Calculated properties

- Mg2Ni2Sn in P-3m1: r²SCAN+rVV10 formation energy -0.17 eV atom⁻¹
- GdRu3B2 in P6/mmm: DFT (r2SCAN) formation energy -0.48 eV atom⁻¹
- CaC2-type barium peroxide: DFT (r2SCAN) formation energy -2.09 eV atom⁻¹ [experimental value: formation enthalpy -151 kcal/mol]
- OTe₃Zn₄ in P4̄3m, no. 215: DFT (r2SCAN) formation energy -0.62 eV atom⁻¹
- CaIn₂Ni in Cmcm, no. 63: r²SCAN+rVV10 formation energy -0.45 eV atom⁻¹
- Ca₂O₄Zr in Pbam, no. 55: DFT (r2SCAN) formation energy -3.49 eV atom⁻¹
- Pd₂Te in Cmc2₁, no. 36: DFT (r2SCAN) formation energy -0.28 eV atom⁻¹
- Ca3BN3 in P4/mmm: hybrid DFT (HSE06) formation energy -1.08 eV atom⁻¹
- CoNi₂O₈P₂ in P2₁, no. 4: r²SCAN+U formation energy -2.01 eV atom⁻¹
- GaSe₈Zr₄ in F4̄3m, no. 216: r²SCAN+rVV10 formation energy -1.40 eV atom⁻¹
- Gd2Ni2Cl in P-6m2: r²SCAN+rVV10 formation energy -0.94 eV atom⁻¹
- B₂Ni₃Zn in C2/m, no. 12: DFT (r2SCAN) formation energy -0.29 eV atom⁻¹
- Au₂O₇Se₂ in Pba2, no. 32: HSE06+D3 formation energy -0.33 eV atom⁻¹
- BKMgO₃ in P2₁3, no. 198: r²SCANh formation energy -2.65 eV atom⁻¹
- HgGa4As4S in Cm: hybrid DFT (HSE06) formation energy -0.43 eV atom⁻¹
- Bi5Nb3O15 in Pnc2: HSE06+D3 formation energy -1.93 eV atom⁻¹
- La2Mg6Sn3 in P-62m: DFT (r2SCAN) formation energy -0.46 eV atom⁻¹
- Mn3Al5 in P4/mmm, no spin: DFT (r2SCAN) formation energy -0.01 eV atom⁻¹
- NiSi₂Th in Cmcm, no. 63: DFT (r2SCAN) formation energy -0.86 eV atom⁻¹
- arsenopyrite-type RuSbTe in P21/c: r²SCAN+rVV10 formation energy -0.39 eV atom⁻¹
- AsSc₃Te₂ in C2/m, no. 12: r²SCAN+rVV10 formation energy -1.45 eV atom⁻¹
- O₄ScY in Cm, no. 8: hybrid DFT (HSE06) formation energy -3.01 eV atom⁻¹
- AgAlCd₂Se₄ in I4̄2m, no. 121: hybrid DFT (HSE06) formation energy -0.77 eV atom⁻¹
- CaPPt in P6₃/mmc, no. 194: r²SCAN+rVV10 formation energy -1.24 eV atom⁻¹
- Sc₂Zn₃ in Cmcm, no. 63: DFT (r2SCAN) formation energy -0.37 eV atom⁻¹
- MnRhZn₆ in Fm3̄m, no. 225: DFT (r2SCAN) formation energy -0.22 eV atom⁻¹
- PdSnSe2 in Imma: r²SCAN+rVV10 formation energy -0.35 eV atom⁻¹
- CaPbTe2 in R-3m: DFT (r2SCAN) formation energy -1.19 eV atom⁻¹
- Li2CdTiO4 in I-42m: hybrid DFT (HSE06) formation energy -2.29 eV atom⁻¹
- MgCdS2 in P-4m2: DFT (r2SCAN) formation energy -1.23 eV atom⁻¹
- O₄VZr in P2/c, no. 13: DFT (r2SCAN) formation energy -3.19 eV atom⁻¹
- CoMn₃Si in P2₁3, no. 198: DFT (PBEsol) formation energy -0.26 eV atom⁻¹